According to LDA (VWN), CrPbRh$_{2}$ in I4/mmm, No. 139 (+1% biaxial strain parallel to (001)) has a density of states within about 0.4 eV of the Fermi level of 0.739 states/eV per atom and a largest spin moment on one atom of 2.887 μB.